Computed values

When Zn2Ti5O12 (C2/m) is calculated with DFT (r2SCAN), the atomic volume is 11 Å3/atom.